DFT results

crystal & space group & theory & DOS within ~0.2 eV of EF [states/eV per atom] & spin polarization ratio near the Fermi energy [%] & largest on-site spin moment [μB] \\
\hline
Fe2CuNi5 & Pmmm & DFT-r2SCAN & 0.536 & -49.97 & 3.224 \\